Simulation summary

Au4Pt4Zr (I4/mmm), +1.5% [100]/[001] shear strain by r²SCAN => calculated band gap 0.00 eV
Ag2CuNi5Ru4 (Cm), ordered Cm structure with 33% unlike-atom pairs by r²SCAN => volume 13.1 Å³/atom
C6H13ClN2 (Cmc21) by TASK => mean electron mass 1.61 m_e
HgK2SiTe4 (I-42m), +1.5% [001] uniaxial strain by HSE => lattice constant a 8.642 Å, lattice constant c 7.381 Å, density 4.924 g/cm³, mean distance to the nearest neighbour 2.849 Å, shortest distance from K to its first shell of neighbours 3.605 Å, longest distance from K to its first shell of neighbours 3.863 Å